Calculated properties

Formula	Symmetry	System	Theory	Remark	Heat of formation [eV/atom]	experimental value
CdB2ZrO6	R-3	-	DFT-PBE	-	-2.47	-
Sr2PbSnO6	P4/mmm	-	DFT-PBE	doubtful: it includes the strain energy of another functional's geometry	-1.85	-
ErNb	P-6m2	-	PET-OMat-S (machine-learned potential)	-	0.39	-
NbMoN2	P-6m2	-	PET-OMat-S (machine-learned potential)	-	-0.62	-
ordered HgS0.5Se0.5	P-4m2	-	DFT (LDA)	-	-0.23	-
Li2SrMgAsPO8	P3	-	DFT-PBEsol	-	-2.43	-
NbTaN2	P-6m2	-	DFT-r2SCAN	-	-1.37	-
PtTa4C4Sn	P3m1	-	MACE-MPA-0 (machine-learned potential)	-	0.05	-
Cu3Zn2O5	R-3m	-	DFT-PBE	-	-0.69	-
ordered Sn0.25Ge0.125Si0.625	Cmm2	-	rSCAN	doubtful: it includes the strain energy of another functional's geometry	0.12	-
RuWCN	P3m1	-	DFT-PBE	doubtful: it includes the strain energy of another functional's geometry	0.02	-
Al4P3As	Cm	-	DFT-PBEsol	-	-0.54	-
LiNi6In3Sb3	P-6m2	-	DFT-PBE	doubtful: it includes the strain energy of another functional's geometry	-0.16	-
MgScLuO4	I4mm	-	MS2	doubtful: it includes the strain energy of another functional's geometry	-2.97	-
Cs2PbSnBr6	P4/m	-	PBEsol+D3(BJ)	doubtful: it includes the strain energy of another functional's geometry	-1.50	-
HfWO5	I4mm	-	DFT-r2SCAN	doubtful: it includes the strain energy of another functional's geometry	-2.74	-
ordered SnS0.5Se0.5	P2_1/c	-	rev-vdW-DF2	-	-0.53	-
KTi2CP	P4mm	-	DFT-PBE	doubtful: it includes the strain energy of another functional's geometry	-0.46	-
cobalt monosilicide	P6_3/mmc	-	MACE-MPA-0 (machine-learned potential)	-	0.06	CoSi (P213): formation enthalpy = -100 kJ/mol (298 K)
monoclinic hafnium(IV) oxide	-	-	DFT-r2SCAN	doubtful: it includes the strain energy of another functional's geometry	-3.93	formation enthalpy = -1144.7 kJ/mol (monoclinic, 298 K)
ordered Ge0.5Si0.5O2	P-6m2	-	DFT-PBEsol	-	-2.18	-
Sr2ZrTiO6	Amm2	-	DFT-PBEsol	-	-3.27	-
Ti2NbN3	Immm	-	DFT (LDA)	doubtful: it includes the strain energy of another functional's geometry	-1.94	-
6H-carborundum	-	starting from the P63mc structure	DFT-PBEsol	-	-0.27	formation enthalpy = -65.2 kJ/mol, or -0.338 eV/atom (6H, 298 K)
Al4C2Sn	R3m	-	DFT-PBE	doubtful: it includes the strain energy of another functional's geometry	0.06	-
ScInO3	R3c	-	DFT-PBEsol	-	-2.60	-
MgGaAlSe4	I-4	-	SevenNet-0 (machine-learned potential)	-	-0.90	-
InAl4N5	R3m	-	AM05	doubtful: it includes the strain energy of another functional's geometry	-0.98	-
TbMo2Fe10	Immm	-	DFT-PBE	-	-0.01	-
MoRh	R-3m	-	DFT-PBEsol	-	-0.04	-
CdMnSe2	Pm	-	DFT-PBEsol	-	-0.42	-
ordered In1.5Al0.5O3	R3	-	DFT-PBE	doubtful: it includes the strain energy of another functional's geometry	-1.83	-